First-principles data

transition-state theory on ωB97M-V//r2SCAN+rVV10 gives the reaction [C6H6O3P]* + HfCl4 → Cl* + [C6H6O3P]HfCl3* at a full inhibitor layer of phenylphosphonic acid (bound by PhPO3H2 + OH* → PC6H5O3* + H* + H2O; 3.3 per nm²) on amorphous HfO2 with 6.7 OH per 100 Å² of surface (at a gas pressure of 10 Pa, in a 1.19 nm² simulation cell) (remark: not checked against measurements; from a constrained structure, not a true saddle; in the adsorbed product the ligand only bridges to the surface; one patch of a glass that a learned potential made; the product can fall back, so it assumes a further step that takes 1 s; the top may be a constrained point on the way into the layer; the top of the way in, as none of the reaction's own was located; with estimated vibrations) a log10 of the net rate per site in s⁻¹ at 150 °C, ignoring competing reactions of 1.0, a log10 of the net rate per site in s⁻¹ at 250 °C, ignoring competing reactions of -0.4 and a log10 of the net rate per site in s⁻¹ at 350 °C, ignoring competing reactions of -2.7.